[scalar-relativistic MP2] system of two uncharged Ga atoms in free space, head-on impact, CM-frame energies, lowest electronic state obtained (remark: not checked against measurements): minimum internuclear distance at a collision energy of 1 eV = 1.832 angstrom, minimum internuclear distance at a collision energy of 3 eV = 1.706 angstrom, minimum internuclear distance at a collision energy of 10 eV = 1.493 angstrom, minimum internuclear distance at a collision energy of 30 eV = 1.257 angstrom, minimum internuclear distance at a collision energy of 100 eV = 1.003 angstrom, minimum internuclear distance at a collision energy of 300 eV = 0.795 angstrom
[ωB97X-D3(BJ)] gaseous WCp(CO)(NO)⁺, doublet, cation of: carbonyl(cyclopentadienyl)(nitrosyl)tungsten: Hirshfeld partial charge on tungsten = 0.52 e, Hirshfeld charge on the Cp ligand = 0.38 e, q_Hirshfeld(CO) = 0.15 e, Hirshfeld charge on the nitrosyl ligand = -0.04 e, Hirshfeld spin density on W = 1.01, Hirshfeld spin population of the cyclopentadienyl (Cp) group = 0.12
[r2SCAN meta-GGA] O vacancy near the amorphous SiO2/amorphous InGaZnO4 interface (model 2), 5.4 Å into the amorphous SiO2 from interface 1, total charge 0, reaction: Si-Si + a free H atom → Si• + H-Si, or a bridge of H (remark: one path at one site in one model; the start was held apart, and is no minimum; a doubtful saddle; no saddle lies above both ends; not checked against measurements): barrier for the forward reaction = 0.00 eV
[PBEsol ΔSCF on r2SCAN geometries] β-Si3N4 in P6_3/m, Se at the N position, charge +1, on the N site with 3 Si at 1.73 to 1.74 Å, atom: N with 4 Si at 1.81 to 2.13 Å, 4.4 Å from the defect (remark: such values missed their lab check): ΔE_B(N 1s) relative to the same site in the perfect lattice = 1.32 eV, ΔE_B(N 1s) relative to the perfect-crystal N site average = 1.42 eV
[PW6B95-D3(BJ)//ωB97X-D3(BJ)] oxidative addition reaction MoI4 + SiH4 → MoH(SiH3)I4 in the gas phase (remark: the same calculation in ωB97M-V missed its lab check on activation energies; part of the path wasn't followed, so the barrier may be higher): enthalpy change from the separated reactants to the singlet activated complex at 298 K = 143.1 kJ/mol
[r2SCAN meta-GGA] the midpoint of the slip by 1/2[1-11] on (110) in a random bcc Mo0.75Ti0.25 alloy, without segregation (remark: rough): rigid-body expansion along the fault-plane normal = 0.19 angstrom
[rev-vdW-DF2//r2SCAN+rVV10] chlorinated monoclinic HfO2(-111) surface at a Cl coverage of 9.2 nm⁻², reaction Hf* + 4 Cl* + 2 C2H6(g) → Hf vacancy + HfCl2(C2H5)2(g) + 2 HCl(g) at a top Hf atom (originally bonded to 4 O and 3 Cl), cell area 1.31 nm² (remark: r2SCAN+rVV10 missed its lab check on which materials etch; includes the strain of a crowded layer; may include a rearrangement of the surface): overall reaction energy per atom removed = 5.07 eV
[HISS] oxygen vacancy near the HfO2/Si(001) interface, interface no. 2, lower (001) face of Si/amorphous HfO2, 5.2 Å from the interface into the HfO2, site coordinated by 3 Hf (remark: one site in one model; one charge is only metastable; the glass itself may hold the carrier; the defect moves or rebonds away from this site; a nearby site is lower; a lower structure may be missing; the same calculation in HSE06 missed its lab check): (+2/0) charge transition level above the Si VBM = 2.05 eV
[CCSD(T)//ωB97X-D3(BJ)] vapor-phase elimination of atomic H from AlH3(AsH3) to give AlH2(AsH3) (remark: not checked against measurements): bond dissociation energy (BDE) at 0 K = 3.59 eV
[r2SCAN on HSE06 geometries] diamond cubic Si in Fd-3m, Fe on Si's site, charge -1, spin 5/2, about Td symmetry, nucleus: Si with 4 Si at 2.35 to 2.36 Å, 7.7 Å from the atom with the most spin, mean of 12 alike: ∫(ρ↑ − ρ↓) dV over the atom's Voronoi cell = 0.008 electrons
[r2SCAN meta-GGA] amorphous multicomponent oxide with In, Ga and Zn cations in a mole ratio of 1:1:2, Zn atom (bonded to 5 O at 2.05 to 2.31 Å), quenched sample no. 5, free of defects (remark: such values missed their lab check; a learned potential made the glass): ⁶⁷Zn quadrupole coupling constant (C_Q) = -14.3 MHz, asymmetry η_Q of the quadrupole coupling tensor = 0.78
[transition-state theory on rev-vdW-DF2//r2SCAN+rVV10] bare Cu(111), reaction Hf(NMe2)4 → C8H23HfN4* + H* (by C-H scission; Hf(NMe2)4 = tetrakis(dimethylamido)hafnium) at a full inhibitor layer of benzotriazole (bound by benzotriazole → C6H4N3* + ½ H2; 4.7 per nm²), less one molecule per cell,, 1.48 nm² cell, gas at 10 Pa (remark: not checked against measurements; the inhibitors move aside, over an unknown barrier; with estimated vibrations): Arrhenius activation energy at 250 °C, relative to the adsorbed state = 1.57 eV, log10 of the forward rate constant from the adsorbed state (s⁻¹) at 250 °C = -5.2, log10 k_r (reverse reaction, k_r in s⁻¹) at 250 °C = 1.4, log10 of the reactive sticking probability at 250 °C = -20.2
[DFT-LDA] perovskite SrTiO3 with 1 Ti replaced by Hf in a supercell of 4 formula units, film orientation: (001), in-plane lattice: clamped to SrMoO3, space group: P1, axes: pseudocubic with a ≤ b (remark: the same calculation in PBEsol on the r2SCAN+rVV10 structure missed its lab check; for one orientation of the dopants): clamped-ion permittivity ε_∞,a = 5.56, bb component of the electronic dielectric tensor = 5.58, cc component of the high-frequency dielectric tensor ε_∞ = 5.56
[optB86b-vdW] a 4-layer stack of BN in Ab Bc Cb Ba stacking, sites lettered from the bottom, anions in capitals (remark: not checked against measurements): VB edge position relative to E_vac on the upper side = -5.721 eV, CB edge position vs. top vacuum level = -1.582 eV
[r2SCAN-D4//PBE0-D3(BJ)] gas-phase reaction SiHMe3 + H2O → SiHMe2(OH) + CH4: reaction enthalpy change, ΔH_rxn (298 K) = -102.1 kJ/mol
[a mean-field microkinetic model on rev-vdW-DF2 (worse than guessing on published processes)] thermal ALD of Al3Ti on Al-terminated Al3Ti(110) from TiCpCl3, then Al(CH3)2Cl, then H2, doses: 10 Pa for 2 s then 100 Pa for 10 s then 100 Pa for 10 s, with 5 s purges (remark: this model missed its lab check; the model has no sink for the precursor's carbon, so any that stays limits growth; saturation is unsure, as dense layers rebuild the surface; no growth of Al3Ti, with solid TiC favoured; that may be false, as this functional puts deposition too far uphill; not yet steady): net Al loading per cycle at T = 200 °C = -0.017 atoms/nm², net Ti loading per cycle at T = 200 °C = 0.00 atoms/nm²
[optB88-vdW//r2SCAN+rVV10] bare Ru(0001), reaction Ru(chd)(CO)3 → Ru(chd)(CO)2* + CO* (Ru(chd)(CO)3 = tricarbonyl(1,3-cyclohexadiene)ruthenium) at a full inhibitor layer of pyridine (bound by pyridine → pyridine*; 2.5 per nm²), less one molecule per cell,, 1.57 nm² cell (remark: not checked against measurements; from a constrained structure, not a true saddle; other bonds change too): ΔE_TS (vs. separated reactants) = -3.36 eV, E_TS(inhibited) − E_TS(uninhibited), each at its best site = -0.13 eV
[RPBE on r2SCAN geometries] Ta2N in P-31m, Si migration by the interstitial mechanism (remark: not checked against measurements): migration barrier within the (001) plane = 2.02 eV, migration barrier in all three dimensions = 2.72 eV, E_sol of Si at the highest saddle point (μ_Si = E_bulk) = 6.22 eV, energy cost of the true interstitial over the most stable form, where it replaces a host atom on its site = 0.32 eV, migration barrier for purely interstitial diffusion, without occupying a host lattice site = 1.71 eV
[r2SCAN+rVV10//rev-vdW-DF2] surface reaction NH3* + O* ⟶ NH2* + OH* on the Al/Sc-terminated Al3Sc(111) slab (remark: the same calculation in rev-vdW-DF2 missed its lab check): activation energy relative to the separately adsorbed reactants = 1.22 eV
[r2SCAN+rVV10] benzotriazole adsorbed on hydroxylated α-Al2O3(0001), with 15.3 bridging OH per nm², coverage 0.73 per nm², intact: E_def(surface) = 0.17 eV, energy cost of distorting the adsorbate from its free geometry to its adsorbed geometry = 0.10 eV, interaction energy between the distorted adsorbate and distorted surface = -1.29 eV, nonlocal dispersion contribution to the adsorption energy = -0.44 eV
[scalar-relativistic ωB97M-V] an isolated pair of neutral Sc and Os atoms, lowest electronic state found, relative to the separate atoms (remark: not checked against measurements): two-body interaction energy at 0.3 Å separation = 9009.5 eV, two-body interaction energy at 0.35 Å separation = 6027.4 eV, two-body interaction energy at 0.4 Å separation = 4132.3 eV, two-body interaction energy at 0.45 Å separation = 2895.9 eV, two-body interaction energy at 0.5 Å separation = 2081.3 eV, two-body interaction energy at 0.6 Å separation = 1145.8 eV
[DFT-LDA] ferroelectric perovskite CdTiO3 in Pna2_1 (remark: the same calculation in r2SCAN+rVV10 missed its lab check; the cell is polar, so this may be a frozen ferroelectric's response): static dielectric constant κ (at 0 K) = 162.0
[rev-vdW-DF2//r2SCAN+rVV10] α-cristobalite SiO2(101) terminated by 4.9 non-geminal single silanol groups per nm², reaction O-SiCl3* + H2O → O-SiCl2(OH)* + HCl (co-reactant's ligand exchange; following O-H* + SiCl4 → O-SiCl3* + HCl; the grafted Si is bonded to one O of the surface), surface supercell of 1.63 nm² (remark: not checked against measurements): adsorption energy before reaction (negative if bound) = -0.69 eV, energy of reaction between isolated reactants and isolated products = -0.29 eV, reaction energy for the lowest-energy site found, between separated reactants and separated products = -0.42 eV, pre-desorption reaction energy, from separated reactants to adsorbed products = -0.76 eV, E_des (product) = 0.47 eV
[RPBE ΔSCF on r2SCAN+rVV10 geometries] Rh(111) (clean surface), Sn atom (bonded to 4 N, and to 2 Rh of the surface) of intact adsorbed Sn(NMe2)4, surface coverage 1.01 nm⁻² (remark: its lab check passed, but had no case like this; partly dissociated, with a bond stretched by over 18%; its calibration, in a metal, may not carry over; at best metastable, as a reacted form is lower): Sn 3d5/2 core-level binding energy relative to E_F (calibrated against one experimental peak) = 485.05 eV